{"formula": "pristine NiSi(010) in the Pnma setting with b as the smallest lattice parameter", "case": "surface Ni atom (bonded to 4 Si; level with the surface's top heavy atom; one of 4 alike)", "xc": "r2SCAN ΔSCF on r2SCAN+rVV10 geometries", "remark": "its lab check passed, but had no case like this; the thin slab distorts; the surface is metastable, as it has a lower form; its calibration, in a metal, may not carry over", "Ni 2p3/2 XPS peak position on a Fermi-referenced binding-energy scale calibrated with one measured line [eV]": 852.90}